F dopant at the O site of amorphous In-Zn-O with cation ratio In:Zn = 1:2 by HISS (remark: a learned potential made the glass; not checked against measurements; the sites that gave a value needn't be typical) => standard deviation σ of the site-resolved reaction energies for filling oxygen vacancies of charge 0 from ½F2 to give defects of charge +1 with the Fermi level at the bottom of the conduction band 0.46 eV
nitrogen substituting for oxygen in amorphous indium gallium zinc oxide (In:Ga:Zn = 3:1:1) by HSE06 (remark: a learned potential made the glass; not checked against measurements, and a related check on crystals missed; the sites that gave a value needn't be typical) => standard deviation σ of the site-resolved reaction energies for filling oxygen vacancies of charge +2 from ½N2 to give defects of charge -1 with the Fermi level at the bottom of the conduction band 0.99 eV
one F atom replacing one O atom in a-InGaZnO4 at a reduced density of 4.75 g/cm³ by r2SCAN (remark: a learned potential made the glass; not checked against measurements) => standard deviation σ of the site-resolved reaction energies for filling oxygen vacancies of charge 0 from ½F2 to give defects of charge +1 with the Fermi level at the bottom of the conduction band 0.39 eV
Cl dopant at the O site of amorphous In-Zn-O with cation ratio In:Zn = 2:1 by HSE06 (relaxed in HSE06) (remark: a learned potential made the glass; not checked against measurements; the sites that gave a value needn't be typical) => standard deviation σ of the site-resolved reaction energies for filling oxygen vacancies of charge 0 from ½Cl2 to give defects of charge +1 with the Fermi level at the bottom of the conduction band 0.29 eV